Simulation summary

[r²SCAN+SOC] LaIr4B4 in P42/n, P substituting for B, 1 in 16: DOS within ~0.4 eV of EF = 0.311 states/eV per atom
[hybrid DFT (HSE06)] Nb2WRuO8 in Cmmm, (010) surface, 6.9 Å film: computed band-gap energy = 0.0 eV